Computed values

PBE0-D3(BJ)//ωB97X-D3(BJ) (ωB97X-V for some structures) run on reactant complex of the gas-phase protolysis Ni(acac)2 + HCOOH → Ni(HCOO)(acac) + Hacac, triplet; Hacac: acetylacetone (enol), acac: acetylacetonate (remark: not checked against measurements; a ground state's spin is unsure) finished: ΔH_298 with respect to the isolated reactants = -76.4 kJ/mol
r²SCAN-D4//ωB97X-D3(BJ) run on reactant complex of the gas-phase ligand exchange Ru(EtCp)(dmpd) + AlCl3 → Ru(EtCp)Cl + Al(dmpd)Cl2, singlet; dmpd: 2,4-dimethylpentadienyl (remark: not checked against measurements) finished: ΔH_298 with respect to the isolated reactants = -121.4 kJ/mol
r²SCAN-D4//ωB97X-D3(BJ) run on reactant complex of the gas-phase protolysis Hf(N(CH3)2)4 + (CH3)3CNH2 → Hf((CH3)3CNH)(N(CH3)2)3 + HN(CH3)2, spin multiplicity 1 (remark: not checked against measurements) finished: ΔH_298 with respect to the isolated reactants = -50.7 kJ/mol
ωB97M-V//ωB97X-D3(BJ) run on reactant complex of the gas-phase abstraction Cu(P(CH3)3)(acac) + O → Cu(CH3C(O)CHC(CH2)O)(P(CH3)3) + OH, triplet; acac: acetylacetonate (remark: not checked against measurements) finished: ΔH_298 with respect to the isolated reactants = -160.1 kJ/mol
PW6B95-D3(BJ)//ωB97X-D3(BJ) run on reactant complex of the gas-phase abstraction Ti(CH3)2Cp2 + NH2 → Ti(CH2)(CH3)Cp2 + NH3, spin multiplicity 2 (remark: not checked against measurements) finished: ΔH_298 with respect to the isolated reactants = -7.3 kJ/mol
PBE0-D3(BJ)//ωB97X-D3(BJ) run on initial complex formed between InCl3 and PH3 in the gas phase before protolytic cleavage to In(PH2)Cl2 and HCl, spin multiplicity 1 (remark: not checked against measurements) finished: ΔH_298 with respect to the isolated reactants = -71.0 kJ/mol
PW6B95-D3(BJ)//ωB97X-D3(BJ) run on reactant complex of the gas-phase ligand exchange Sn(N(CH3)2)4 + Zn(C2H5)2 → Sn(N(CH3)2)3(C2H5) + Zn(N(CH3)2)(C2H5), spin multiplicity 1 (remark: not checked against measurements) finished: ΔH_298 with respect to the isolated reactants = -48.7 kJ/mol
PW6B95-D3(BJ)//ωB97X-D3(BJ) run on reactant complex of the gas-phase ligand exchange Sn(N(CH3)2)4 + Al(CH3)3 → Sn(N(CH3)2)3(CH3) + Al(N(CH3)2)(CH3)2, spin multiplicity 1 (remark: not checked against measurements) finished: ΔH_298 with respect to the isolated reactants = -112.9 kJ/mol
r²SCAN-D4//ωB97X-D3(BJ) run on product complex (PC) for the silylation InF3(g) + SiHCl3(g) → In(SiCl3)F2(g) + HF(g), spin multiplicity 1 (remark: not checked against measurements) finished: ΔH_298 with respect to the isolated reactants = -67.4 kJ/mol
PW6B95-D3(BJ)//ωB97X-D3(BJ) run on reactant-side complex (gas-phase ligand exchange, RhF6 + Ga(CH3)3 → Rh(CH3)F5 + Ga(CH3)2F), quartet state (remark: not checked against measurements) finished: ΔH_298 with respect to the isolated reactants = -309.4 kJ/mol
PW6B95-D3(BJ)//ωB97X-D3(BJ) run on reactant-side complex (gas-phase ligand exchange, MoO2Br2 + Ga(CH3)3 → MoO2(CH3)Br + Ga(CH3)2Br), spin multiplicity 1 (remark: not checked against measurements) finished: ΔH_298 with respect to the isolated reactants = -27.4 kJ/mol
PW6B95-D3(BJ)//ωB97X-D3(BJ) run on post-reaction complex of the ligand exchange Nb(CH3)2F3 + Al(CH3)3 → Nb(CH3)3F2 + Al(CH3)2F in the gas phase, spin multiplicity 1 (remark: not checked against measurements) finished: ΔH_298 with respect to the isolated reactants = -133.2 kJ/mol